Calculated properties

At the DFT (LDA) level, wurtzite ZnO doped with In (4.17% of cation sites), charge-compensated by cation vacancies (2.08% of cation sites) (zero stress, single Zn₄₅In₂O₄₈ SQS, lowest-energy unconstrained switching path found, 48 f.u. reversed) (remark: not checked against measurements) shows a polarization reversal barrier of 53.6 meV per formula unit. According to r2SCAN ΔSCF on r2SCAN+rVV10 geometries, a Cl atom (bonded to Al; accepting 2 H bonds from O; one of 3 alike) of intact adsorbed AlCl3 on hydroxylated α-Al2O3(0001), with 15.3 bridging OH per nm² (coverage 0.73 per nm²) (remark: not checked against measurements) has a Cl 2p3/2 binding energy minus that of Cl bonded to Al in gaseous AlCl₃ of -2.73 eV, a Cl 2p3/2 BE shift, initial-state part (reference: Cl bonded to Al in gas-phase AlCl₃) of -1.74 eV and a Cl 2p3/2 final-state shift (screening part only) vs. Al-bonded Cl in AlCl₃(g) of -0.99 eV. At the PBE0-D3(BJ)//ωB97X-D3(BJ) level, the gas-phase dissociation TeMeBr → TeMe + Br (remark: not checked against measurements) shows a BDE at 0 K of 2.21 eV. At the harmonic transition-state theory on r2SCAN+rVV10//rev-vdW-DF2 level, the Langmuir–Hinshelwood step acac(a) + H₂O(a) → Hacac(a) + OH(a) over Pt(111) (Hacac: acetylacetone (enol), acac: acetylacetonate) (remark: the same calculation in rev-vdW-DF2 missed its lab check on barriers) shows a log10 k_fwd (s⁻¹ per site, unit coverages) at 200 °C of 8.2, a log10 k_fwd (s⁻¹ per site, unit coverages) at 300 °C of 8.7 and a log10 k_fwd (s⁻¹ per site, unit coverages) at 400 °C of 9.1.